Simulation summary

At the transition-state theory with Eckart tunneling on r2SCAN-D4//ωB97X-D3(BJ) level, the gas-phase protolysis Pt(MeCp)(CH3)3 + PH3 → Pt(MeCp)(CH3)2(PH2) + CH4 (remark: the same calculation in ωB97M-V missed its lab check on rates) shows a log10 of the high-pressure-limit rate constant (cm³ molecule⁻¹ s⁻¹) at 100 °C of -32.5, a log10 of the high-pressure-limit rate constant (cm³ molecule⁻¹ s⁻¹) at 200 °C of -28.6, a log10 of the high-pressure-limit rate constant (cm³ molecule⁻¹ s⁻¹) at 300 °C of -25.9 and a log10 of the high-pressure-limit rate constant (cm³ molecule⁻¹ s⁻¹) at 400 °C of -24.0.

According to r2SCAN+rVV10, the band of the bend of CH bonded to two C and Ru (mixed with the C-C stretch of CH bonded to two C and Ru; the 4th highest in wavenumber of 6 such; 2 modes per cell) at the reacting site after the step RuCp2 → Ru(C5H5)* + C5H5* on clean Cu(111) (0.9 nm² cell) (remark: such values missed their lab check in r2SCAN+rVV10; the product may have lower forms) has an intensity-weighted mean harmonic frequency of 1004 cm^-1 and a harmonic vibrational frequency upon H-to-D isotopic substitution of 772 cm^-1.

At the rev-vdW-DF2 level, the reaction SiH3N(CH3)2* → SiH2N(CH3)2* + H* on Si-terminated tetragonal MoSi2(112) precovered with 3.6 (Cp) per nm² (1.65 nm² cell) (remark: this method missed its lab check on clean surfaces' barriers; the layer rearranges into a higher form than its reference, and a lower one may exist; the search may have missed a lower arrangement of the layer) shows an activation energy from the adsorbed reactant of 1.11 eV and a transition-state energy referenced to the vapour-phase reactant of 0.73 eV.

At the r2SCAN ΔSCF on r2SCAN+rVV10 geometries level, a C atom (in C12H10Co2O6; bonded to 3 C and Co) of reacted dicobalt hexacarbonyl tert-butylacetylene (rearranged) on surface-hydroxylated m-ZrO2(-111) (4.5 OH_br/nm²) (coverage 0.75 per nm²) (remark: its lab check passed, but had no case like this; other products may be lower) shows a C 1s core-level binding energy (CLBE, from the surface's pre-adsorption vacuum level, aligned to one measured peak) of 289.82 eV.

According to PBE0-D3(BJ)/SMD//B3LYP-D4 with no outer waters and a literature proton hydration energy, the aqueous-phase process [GeF(H2O)2]⁺ + H2O → [GeF(OH)(H2O)2] + H⁺ (remark: the same calculation in ωB97M-V/SMD missed its lab check; the method's mean absolute error on like measurements is 4.1 log units) has an acid dissociation constant (pKa) at 25 °C of -0.9.

According to r2SCAN+rVV10//rev-vdW-DF2, the reaction HCOOH* → HCO* + OH* on Ru(10-15) precovered with 2.4 Me-amd per nm² (1.69 nm² cell, Me-amd: N,N'-dimethylacetamidinate) (remark: not checked against measurements; an adsorbed state may be short-lived) has a surface reaction energy ΔE, each adsorbate in its own cell of -1.40 eV.

According to HSE06 on r2SCAN+rVV10 geometries, P-substituted 2H-MoSe2 (P63/mmc, 2.08% of Se replaced, N_P = 6.7×10²⁰ cm⁻³) (bulk layered crystal, periodic array of neutral dopants, at the undoped r2SCAN+rVV10 lattice, no spin-orbit coupling) (remark: not checked against measurements) has an energy of the electron valley a fraction 0.25 from K toward H, referenced to the CBM, undoped host of 0.170 eV, a doping-induced change in the energy of the conduction valley at 0.25 of the way along K→H relative to the CBM of -0.023 eV, an energy separation of the K valence valley below the VBM in the pristine host of 0.272 eV and a change on doping in the depth of the valence valley at K below the valence band edge of 0.145 eV.

At the r2SCAN ΔSCF level, an O atom (neighbours Ga at 1.82 Å (which has 4 O), Zn at 1.95 Å (4 O), Ga at 1.98 Å (5 O)) in amorphous In-Ga-Zn-O (In:Ga:Zn = 3:2:1) (defect-free, quenched sample 6) (remark: not checked against measurements; a learned potential made the glass) shows a XPS chemical shift ΔEb of the O 1s level relative to its mean in the defect-free film of 0.18 eV.

According to r2SCAN+rVV10, one Cl2 molecule in methyl-terminated OSG (SiCOH) with Me/Si = 1.0 (Si22C22O33H66 cell) (at one cell's bottleneck, centred 1.09 Å from the nearest atom of the undisturbed glass, closest contact Cl to H 2.66 Å, at the transition state) (remark: the glass is a bond-switching model; for the intact gas, which may also react with the glass; a lower path may be missing) has a Bader charge q_mol of the molecule of 0.01 e, a bond distance within the molecule of 1.970 Å, a max. atomic displ. (host atoms) of 2.15 Å and a strain energy of the glass network of 1.13 eV.

According to PBEsol on HSE06 geometries, C on Al's site next to a vacancy of Al in α-Al2O3 (R-3c) (charge +2, spin 2, about C1 symmetry, nucleus: O with 3 Al at 1.87 to 1.94 Å, 9.35 Å from the atom with the most spin, mean of 2 alike) (remark: the ground state is unsure) has a ¹⁷O isotropic hyperfine coupling constant of -6.10 MHz, an anisotropic ¹⁷O hyperfine coupling constant b (A∥ = a + 2b) of -22.0 MHz, a nuclear quadrupole coupling constant of ¹⁷O of -8.47 MHz and a ∫(ρ↑ − ρ↓) dV over the atom's Voronoi cell of 0.574 electrons.

According to r2SCAN+rVV10, the reaction CH3(g) + H* → CH4(g) (abstraction by a radical) at a surface Ge atom next to Ge on (2×1) phase of H-capped Si(001) (2.36 nm² cell) has a TS bond length of the new C-H bond of 2.05 Å and a TS bond length of the scissile Ge-H bond of 1.56 Å.

At the harmonic transition-state theory on RPBE//rev-vdW-DF2 level, the reaction MoO2(acac)2* → MoO(acac)2* + O* on Mo(110) precovered with 1.1 acac per nm² (1.75 nm² cell, acac: acetylacetonate) (remark: the program warned about an electronic state; the saddle has no imaginary mode on a rigid slab; the search may have missed a lower arrangement of the layer; may be too fast, as any rise to the separated fragments isn't counted) shows a log₁₀ of the forward rate constant kf (s⁻¹) at 200 °C of 8.5, a log₁₀ of the forward rate constant kf (s⁻¹) at 300 °C of 9.2 and a log₁₀ of the forward rate constant kf (s⁻¹) at 400 °C of 9.7.

According to PBEsol, the band of the C-C stretch of CH bonded to two C and Ru (mixed with the bend of CH bonded to two C and Ru; the higher in wavenumber of 2 such; 2 modes per cell) at the reacting site before the step O-Ru(C5H5)* + H2O → O-Ru(OH)* + CpH (earlier: RuCp2 binds at O-H and loses Cp as CpH) on α-cristobalite SiO2(101) with 4.9 single silanols per nm² (1.6 nm² cell) has a ⟨d⟩ of the stretching bonds of 1.440 Å.

At the ωB97X-V level, the transition state of the gas-phase ligand exchange NiCl2 + SiH2Cl2 → NiHCl + SiHCl3 (triplet path, step 1 of 2) shows a Ni–Cl distance (bond broken in the reaction) of 2.34 Å, a Mayer bond order of the reaction's scissile Ni–Cl bond of 0.51, a Si–H distance (bond broken in the reaction) of 1.62 Å, a Mayer bond order of the reaction's scissile Si–H bond of 0.55, a distance between the Ni and H atoms that become bonded in the reaction of 1.67 Å and a MBO of the Ni–H bond that forms in the reaction of 0.40.

At the r2SCAN+rVV10 level, a ferroelectric Pca2_1 Hf0.5Zr0.5O2(001) film sandwiched between Mo(110) electrodes under short-circuit conditions (8 cation planes thick, ordered alloy, bcc Mo strained to fit the film, abrupt single-domain model, polarization counted from cubic fluorite, with Al in place of the metal of the electrode's first plane at its top interface, polarized away from the top interface) (remark: not checked against measurements; an electrode reconstructed) shows a Pz(mid-film structure) − Pz(cubic fluorite) at zero field of 56.1 μC/cm2, a dielectric displacement at the film centre of 56.6 μC/cm2 and an out-of-plane strain at the film center relative to bulk with the same in-plane lattice parameters of -0.1 %.

At the LC-ωPBE-D3(BJ)/SMD//B3LYP-D4 level, the aqueous cleavage of the Si-N bond of Si(NH2)2(OH)-NHSiH3 (a cluster model of silicon nitride) by HF2⁻ (6 further explicit waters, etchant at 1 mol/L, associative path) (remark: this method missed its lab check; the change with temperature is unreliable; probably overstates the barrier, as another protonated group would leave first; a lower path may exist; ωB97M-V's Si-N barriers are far below those from measured etch rates) shows a log10(k_Eyring/s⁻¹) per bond at 80 °C with 1 mol/L etchant of 3.5.